Simulation summary

Task: estimate the PBEsol result for Zn_In in Ba2In2O5 (barium indium oxide) [C2/c, No. 15] (1 in 8) (remark: doubtful: this method may have relaxed the cell to another structure than the given one).
Answer: total magnetization of the cell 0.499 μ_B and maximum spin magnetic moment on a single atom 0.149 μ_B

Q: What does LDA+U give for a vanadium-for-U substitution in Na4UO5 (sodium uranium oxide) [I4/m, No. 87] (1 in 4)?
A: The total magnetization of the cell is 0.999 μ_B and the maximum spin magnetic moment on a single atom is 0.224 μ_B.

Task: estimate the r2SCAN result for Mn_Ru in intermetallic LaYRu4 [F-43m, No. 216] (1 in 16) (remark: doubtful).
Answer: total magnetization of the cell 5.498 μ_B

Task: estimate the optPBE-vdW result for Hg_In in In2Si2O7 [Fd-3m, No. 227] (1 in 8).
Answer: total magnetization of the cell 0.999 μ_B and maximum spin magnetic moment on a single atom 0.103 μ_B

Task: estimate the AM05 result for Mg_Na^0 in intermetallic KNaMg2Bi2 [P4mm, No. 99] (24-atom cell) (remark: doubtful).
Answer: total magnetization of the cell 0.070 μ_B and maximum spin magnetic moment on a single atom 0.007 μ_B

Q: What does r2SCAN give for F substituting for O (next to 3 Na, 2 Ni and 1 Pb) in Na2NiPbO4 [P2/m] (6.25% F)?
A: The total magnetization of the cell is 8.944 μ_B and the maximum spin magnetic moment on a single atom is 1.686 μ_B.

Q: What does r2SCAN give for Bi substituting for Ni in La3NiAlS7 [P63] (1 in 4) (remark: not the ground state)?
A: The total magnetization of the cell is 5 μ_B and the maximum spin magnetic moment on a single atom is 1.411 μ_B.

Q: What does rVV10 give for Si substituting for As in AsNbO4 [P-1] (1 in 6)?
A: The total magnetization of the cell is 1 μ_B and the maximum spin magnetic moment on a single atom is 0.121 μ_B.

Q: What does PBEsol+SOC give for V_Br^0 in Fr2LaAgBr6 (francium lanthanum silver bromide) [Fm-3m, No. 225] (40-atom cell)?
A: The total magnetization of the cell is 0.999 μ_B, the maximum spin magnetic moment on a single atom is 0.209 μ_B and the maximum on-site orbital magnetic moment (absolute value) is 0.002 μ_B.

Q: What does r2SCAN give for In_Mg (site 4 of 4) in Mg2SeTe [Cm, No. 8] (1 in 16)?
A: The total magnetization of the cell is 1 μ_B and the maximum spin magnetic moment on a single atom is 0.252 μ_B.

Q: What does AM05 give for W_Si in chalcopyrite ZnSiP2 (1 in 8) (remark: doubtful: the moment doesn't fit the electron count, so bands are partly filled on this k-mesh)?
A: The total magnetization of the cell is 1.111 μ_B and the maximum spin magnetic moment on a single atom is 0.680 μ_B.

Task: estimate the mBEEF result for Cr_Bi (6-fold site) in BiO2 (bismuth oxide) [P-1, No. 2] (1 in 12).
Answer: total magnetization of the cell 1 μ_B and maximum spin magnetic moment on a single atom 1.174 μ_B

Task: estimate the r2SCAN result for a neutral In vacancy (next to 2 N and 2 P) in In2Al2N3P [Pm] (under -2.4% of biaxial strain in the (001) plane (on the ordered crystal's own axes), 32-atom cell).
Answer: total magnetization of the cell 1 μ_B and maximum spin magnetic moment on a single atom 0.464 μ_B

Q: What does HSE06 give for V_N^0 (site 1 of 8) in In7AlN8 (indium aluminum nitride) [P3m1, No. 156] (48-atom cell) (remark: doubtful)?
A: The total magnetization of the cell is 0.001 μ_B and the maximum spin magnetic moment on a single atom is 0.001 μ_B.

Task: estimate the r2SCANh result for Sr2In4O7N [Pma2, No. 28] (middle pair).
Answer: total magnetization of the cell 2 μ_B and maximum spin magnetic moment on a single atom 0.757 μ_B

Task: estimate the PBEsol result for Cu substituting for Si in SiC2N4 [Pn-3m] (1 in 4).
Answer: total magnetization of the cell 2.958 μ_B and maximum spin magnetic moment on a single atom 0.669 μ_B

Task: estimate the optB88-vdW result for V_Cd^0 (site 3 of 3) in Cd3Se2Te [Fdd2, No. 43] (24-atom cell) (remark: doubtful).
Answer: total magnetization of the cell 0.178 μ_B and maximum spin magnetic moment on a single atom 0.041 μ_B

Task: estimate the r2SCAN result for Co_Hf in t-HfO2 (6.25% Co).
Answer: total magnetization of the cell 5 μ_B and maximum spin magnetic moment on a single atom 3.150 μ_B

Task: estimate the r2SCAN+rVV10 result for Cu_i^0 in CrSCl [Pmmn, No. 59] (24-atom cell).
Answer: total magnetization of the cell 25 μ_B and maximum spin magnetic moment on a single atom 3.030 μ_B

Task: estimate the vdW-DF2 result for Al_O (site 2 of 2) in SrNi4O8 (strontium nickel oxide) [R-3m, No. 166] (1 in 16).
Answer: total magnetization of the cell 6.999 μ_B and maximum spin magnetic moment on a single atom 1.402 μ_B

Q: What does LDA give for Mg2Ag4Ga2OF13 [Pm, No. 6] (middle pair)?
A: The total magnetization of the cell is 2 μ_B and the maximum spin magnetic moment on a single atom is 0.469 μ_B.

Q: What does PBEsol give for Sr_Ba (site 2 of 2) in Ba4NiSbO8 [P2/m, No. 10] (1 in 8) (remark: doubtful: it relaxed to a cell whose proportions differ from the given one's by over 8%)?
A: The total magnetization of the cell is 1.784 μ_B and the maximum spin magnetic moment on a single atom is 0.715 μ_B.

Task: estimate the r2SCAN+rVV10 result for Au_Co (next to 4 Co, 4 Pd and 4 Pt) in intermetallic Co5Pt3Pd2 [P4/mmm, No. 123] (10% Au).
Answer: total magnetization of the cell 22.18 μ_B

Q: What does r2SCAN give for a neutral Ba vacancy in Ba3ZnO4 [R-3c] (32-atom cell)?
A: The total magnetization of the cell is 2 μ_B and the maximum spin magnetic moment on a single atom is 0.500 μ_B.

Q: What does PBEsol give for Ni_P in wurtzite-derived Mg2PN3 (1 in 6)?
A: The total magnetization of the cell is 1 μ_B and the maximum spin magnetic moment on a single atom is 0.471 μ_B.

Task: estimate the AM05 result for In_Pb (site 3 of 7) in Pb7SSe4Te2 [Fmm2, No. 42] (1 in 14) (remark: doubtful).
Answer: total magnetization of the cell 0.013 μ_B and maximum spin magnetic moment on a single atom 0.003 μ_B

Task: estimate the r2SCAN+rVV10 result for Mn_Zn in CdZnTe2 (cadmium zinc telluride) [P-4m2, No. 115] (1 in 8).
Answer: total magnetization of the cell 5 μ_B and maximum spin magnetic moment on a single atom 4.487 μ_B

Task: estimate the HSE06 result for Li_Co (site 3 of 3) in Co3TeO6 [R3, No. 146] (1 in 12) (remark: not the ground state).
Answer: total magnetization of the cell 32.03 μ_B and maximum spin magnetic moment on a single atom 2.653 μ_B

Q: What does PBEsol give for Al_Ge (site 3 of 3) in SnGe3O8 [Pmmm, No. 47] (1 in 9) (remark: doubtful)?
A: The total magnetization of the cell is 0.134 μ_B and the maximum spin magnetic moment on a single atom is 0.017 μ_B.

Task: estimate the PBEsol result for Fe_Ni in Mg4NiO5 (magnesium nickel oxide) [C2/m, No. 12] (1 in 5).
Answer: total magnetization of the cell 12 μ_B and maximum spin magnetic moment on a single atom 3.536 μ_B

Task: estimate the PBEsol result for Si_Se (site 1 of 2) in Sc2Se3 (scandium selenide) [Fddd, No. 70] (1 in 24).
Answer: total magnetization of the cell 1.939 μ_B and maximum spin magnetic moment on a single atom 0.524 μ_B

Task: estimate the PBEsol result for Ti_Fe in KFeSe2 (potassium iron selenide) [C2/c, No. 15] (1 in 8) (remark: doubtful: the moment doesn't fit the electron count, so bands are partly filled on this k-mesh).
Answer: total magnetization of the cell 3.831 μ_B and maximum spin magnetic moment on a single atom 2.827 μ_B